Calculated properties

[r²SCAN on r²SCAN+rVV10 geometries] hydroxylated cubic bixbyite Y2O3(111) (3.1 bridging OH/nm²), reacted acetic acid (split into C2H3O2 (on Y) and H (on O)), at a coverage of 0.52/nm² (remark: other products may be lower): vacuum-level shift upon adsorption (vs. the adsorbate-free surface) = -0.01 eV
[r²SCAN on r²SCAN+rVV10 geometries] hydroxylated (-111) facet of m-HfO2 bearing 2.3 terminal and 2.3 bridging OH groups plus 2.3 adsorbed H2O per nm², adsorbed product of the step O-H* + Ti(OiPr)4 → O-Ti(OiPr)3* + iPrOH, at a coverage of 0.76/nm² (remark: the product may have lower forms): vacuum-level shift upon adsorption (vs. the adsorbate-free surface) = -0.28 eV
[r²SCAN on r²SCAN+rVV10 geometries] OH-terminated amorphous SiO2 (4.1 OH nm⁻²), adsorbed product of the step O-H* + O-VO(OiPr)2* → (O)2VO(OiPr)* + iPrOH (earlier: VO(OiPr)3 binds at O-H and loses OiPr as iPrOH), at a coverage of 0.69/nm² (remark: one small patch, and a learned potential made the glass; the surface is metastable, as it has a lower form; the product may have lower forms): vacuum-level shift upon adsorption (vs. the adsorbate-free surface) = -0.29 eV
[r²SCAN on r²SCAN+rVV10 geometries] amorphous Si2N2O with 1.7 NH2, 3.4 OH and 3.4 NH per nm², intact adsorbed ZrCl4, coverage 0.85 per nm² (remark: one small patch, and a learned potential made the glass; the surface is metastable, as it has a lower form): vacuum-level shift upon adsorption (vs. the adsorbate-free surface) = 1.15 eV